Computed values

non-crystalline Si₀.₆Ta₀.₂₆Y₀.₁₄O₁.₇₁N₀.₂₃₃ / a learned potential / mass density (ρ): 4.137 g/cm3 / total atom concentration: 68.550 atoms/nm³ / average cation CN: 4.643
amorphous Fe55Co24B16Ta5 / r²SCAN (remark: a learned potential made the glass) / mass density (ρ): 8.46 g/cm3